## (112̄0)-oriented Ga₂Al₃Sb₅ surface in Cm, No. 8, 8.7 Å film
HSE06 results
electron affinity χ: 3.83 eV

## epsilon-molybdenum(VI) oxide, 2D form, 1 layer
rev-vdW-DF2 results
electron affinity χ: 7.02 eV
experiment: MoO3 (Pnma): electron affinity 6.4 eV

## (112̄0)-oriented InGaP₂ surface in P3m1, No. 156, 8.0 Å film
HSE06@PBE results
electron affinity χ: 3.49 eV

## rhombohedral BiI3 in R-3, sheet, 2 layers
LDA results
electron affinity χ: 4.27 eV

## (110)-oriented zinc-blende cadmium telluride surface, 4.7 Å film
vdW-DF-C09 results
electron affinity χ: 3.15 eV
experiment: CdTe (F-43m): electron affinity 4.28 eV (p-type)

## wurtzite AlAs in P63mc, (10-10) surface, 3.5 Å film
PBE+D3(BJ) results
electron affinity χ: 2.99 eV
experiment: AlAs (zincblende, F-43m): electron affinity 3.51 eV (298 K)

## (010)-oriented ScGaN₂ surface in Pmmn, No. 59, 9.0 Å film
PBE results
electron affinity χ: 2.59 eV

## (112̄0)-oriented Sn₄GeSeTe₄ surface in R3m, No. 160, 4.3 Å film
AM05 results
electron affinity χ: 3.68 eV

## (112̄0)-oriented w-aluminum nitride surface, 9.4 Å film
HSE06@PBE results
electron affinity χ: 2.54 eV
experiment: AlN (wurtzite, P63mc): electron affinity 1.9 eV (298 K)

## (112̄0)-oriented InGa₃Sb₄ surface in R3m, No. 160, 11.2 Å film
PBE0 results
electron affinity χ: 3.57 eV

## GeP in C2/m, sheet, 2 layers
LDA results
electron affinity χ: 4.26 eV

## YSc₂N₃, (110) surface slab, about 9 Å thick ({100} on the underlying cubic axes), with In for the outermost Y
r2SCAN0 results
electron affinity χ: 2.64 eV